DFT results

SrHg2InBi (space group C2/m), +1% biaxial strain in the (010) plane by BEEF-vdW -> strain energy 0.659 meV/atom, mean in-plane stress (negative in compression) 0.305 GPa
orthorhombic C7H9N (space group Fdd2), at 1.5 GPa by HSE06+D3 -> calculated E_gap 5.3 eV